r2SCAN predicts that CuGe₄Mn₃Nd₂ (space group P-4m2, No. 115) (remark: 4f moments left out) has a net moment of 0.0 μB per atom. r2SCAN gives AgHf₁₄O₃₂Zr (space group P1, No. 1) (remark: the magnetic order is undecided) a net moment of 0.0 μB per atom.